Calculated properties

non-crystalline In-Ga oxide of metal composition In:Ga = 2:1, Ga atom (bonded to 4 O; 2.90 Å from the defect) at interstitial H (charge -1; as a hydroxyl; nearest metals In at 2.6 Å, In at 2.6 Å, Ga at 2.8 Å, Ga at 2.9 Å and In at 2.9 Å); DFT-r2SCAN (remark: not checked against measurements; a learned potential made the glass; it may ionize in a larger cell; metals trap two of the electrons, and in HSE06 such forms are almost never as stable as charge +1; includes a lasting rearrangement of the glass; without the cell's charged background, about 0.2 eV higher per unit of positive charge; with the core hole its sign may differ); Ga 1s binding energy shift without final-state effects, relative to the Ga average in the defect-free film: -0.08 eV; initial-state Ga 1s core-level binding energy shift relative to the same atom in the defect-free structure: 0.06 eV
surface reaction CH₃OH_ads → CH₃O_ads + H_ads on Mo(110) with 5.3 × 10¹⁴ cm⁻² of preadsorbed Cl, 1.12 nm² cell; harmonic transition-state theory on r²SCAN+rVV10//rev-vdW-DF2 (remark: the same calculation in rev-vdW-DF2 missed its lab check on clean surfaces' barriers; the layer rearranges into a higher form than its reference, and a lower one may exist); log10(k_1/s⁻¹), forward step, T = 200 °C: 9.7; log10(k_1/s⁻¹), forward step, T = 300 °C: 10.3; log10(k_1/s⁻¹), forward step, T = 400 °C: 10.8; log10 k_b (s⁻¹ per site, unit coverages) at 300 °C: -1.8